BiSSbSe$_3$ (space group Cm)
functional: r²SCAN+rVV10
rigidity modulus: 16 GPa
E: 40 GPa

BeCs$_8$O$_{16}$Ti$_4$Zn$_3$ (space group Pm)
functional: DFT-r2SCAN
rigidity modulus: 10 GPa
E: 27 GPa

CsKSb (space group P6$_3$/mmc)
functional: r²SCAN+rVV10
rigidity modulus: 11 GPa
E: 28 GPa

CdLi$_2$Si (space group P6$_3$/mmc)
functional: r²SCAN+rVV10
rigidity modulus: 35 GPa
E: 83 GPa

Al$_4$Ca$_3$Ge$_4$Sr (space group P-6m2)
functional: DFT-r2SCAN
rigidity modulus: 37 GPa
E: 89 GPa

AuZn$_2$ (space group I4/mmm)
functional: DFT-r2SCAN
rigidity modulus: 20 GPa
E: 56 GPa

Mn$_5$O$_{12}$Si (space group Cmmm)
functional: r²SCAN+U
rigidity modulus: 138 GPa
E: 351 GPa

AuLaO$_3$ (space group Pbcm)
functional: DFT-r2SCAN
rigidity modulus: 51 GPa
E: 133 GPa

As$_2$Ge$_7$Zn (space group I-4m2)
functional: DFT-r2SCAN
rigidity modulus: 49 GPa
E: 119 GPa

LuO$_3$Ti (space group Pnma)
functional: r²SCAN+U
rigidity modulus: 75 GPa
E: 199 GPa

V2Mo (space group P-3m1), no spin
functional: DFT-r2SCAN
rigidity modulus: 64.2 GPa
E: 176 GPa

K4In3GaP4 (space group Pm)
functional: DFT-r2SCAN
rigidity modulus: 13 GPa
E: 33 GPa

Ca2PO3N (space group Pnma)
functional: DFT-r2SCAN
rigidity modulus: 49 GPa
E: 127 GPa

AsGa$_2$Sb (space group Pmn2$_1$)
functional: r²SCAN+rVV10
rigidity modulus: 40 GPa
E: 100 GPa

Cs4Zn7Ga3Sb13 (space group R3c)
functional: DFT-r2SCAN
rigidity modulus: 27 GPa
E: 66 GPa

ScIr3B (space group Pm-3m)
functional: r²SCAN+rVV10
rigidity modulus: 136 GPa
E: 349 GPa

Ni7O8 (space group C2/m)
functional: r²SCAN+U
rigidity modulus: 96 GPa
E: 245 GPa

B$_4$SiTi$_3$ (space group P-6m2)
functional: DFT-PBEsol
rigidity modulus: 190 GPa
E: 440 GPa

AlInO$_2$ (space group R-3m)
functional: DFT-r2SCAN
rigidity modulus: 101 GPa
E: 253 GPa

HgPt$_3$S$_4$ (space group P2$_1$/c)
functional: r²SCAN+rVV10
rigidity modulus: 27 GPa
E: 74 GPa

MgS$_4$Zn$_3$ (space group I-42m)
functional: r²SCAN+rVV10
rigidity modulus: 30 GPa
E: 79 GPa

O$_4$PtSn (space group I4/m)
functional: DFT-r2SCAN
rigidity modulus: 19 GPa
E: 52 GPa

CoIrSb5As (space group C2/m)
functional: DFT-r2SCAN
rigidity modulus: 69 GPa
E: 170 GPa

AgIn$_6$Pt$_3$ (space group P-3m1)
functional: DFT-PBEsol
rigidity modulus: 29 GPa
E: 79 GPa

Fe$_3$Gd$_2$Ni$_7$ (space group Cmmm)
functional: DFT-r2SCAN
rigidity modulus: 60 GPa
E: 158 GPa

BaHfS$_3$ (space group R-3)
functional: DFT-r2SCAN
rigidity modulus: 19 GPa
E: 51 GPa

AgAlGaNaO$_4$ (space group P3m1)
functional: r²SCAN+rVV10
rigidity modulus: 60 GPa
E: 160 GPa

AgIn$_2$NaS$_4$ (space group Imma)
functional: DFT-r2SCAN
rigidity modulus: 32 GPa
E: 83 GPa

H$_2$MoO$_4$W (space group P-1)
functional: r²SCAN+U
rigidity modulus: 35 GPa
E: 94 GPa

Cu$_2$O$_3$ (space group Fdd2)
functional: DFT-r2SCAN
rigidity modulus: 56 GPa
E: 144 GPa

Nd14Cu2P6S7 (space group Pmmm)
functional: DFT-r2SCAN
rigidity modulus: 51 GPa
E: 129 GPa

Mg$_2$O$_6$SbTl (space group R-3)
functional: r²SCAN+rVV10
rigidity modulus: 72 GPa
E: 185 GPa